With r2SCAN, we obtain for Mn2Au8In (space group C2/m) a Mn 3d PDOS at EF (states/eV/Mn atom) of 0.26, an Au 5d PDOS at EF (states/eV/Au atom) of 0.063, an In 5s PDOS at EF (states/eV/In atom) of 0.12 and an In 5p PDOS at EF (states/eV/In atom) of 0.36.
Calculations on Na3Ce3GeS8 (space group R-3m) with r²SCAN+rVV10 yield a Ce 5d PDOS at EF (states/eV/Ce atom) of 0.040, a Ce 4f PDOS at EF (states/eV/Ce atom) of 4.74, a Ge 4s PDOS at EF (states/eV/Ge atom) of 0.22, a Ge 4p PDOS at EF (states/eV/Ge atom) of 0.003 and a S 3p PDOS at EF (states/eV/S atom) of 0.056.
Calculations on intermetallic Mg3Au4Zn4 (space group Immm) with r2SCAN yield an Au 5d PDOS at EF (states/eV/Au atom) of 0.046 and a Zn 3d PDOS at EF (states/eV/Zn atom) of 0.005.
With r2SCAN, we obtain for NiPu2ZrS5 (nickel plutonium zirconium sulfide) (space group Cmc21) a Ni 3d PDOS at EF (states/eV/Ni atom) of 0.22, a Pu 6d PDOS at EF (states/eV/Pu atom) of 0.027, a Pu 5f PDOS at EF (states/eV/Pu atom) of 0.16, a Zr 4d PDOS at EF (states/eV/Zr atom) of 0.055 and a S 3p PDOS at EF (states/eV/S atom) of 0.033.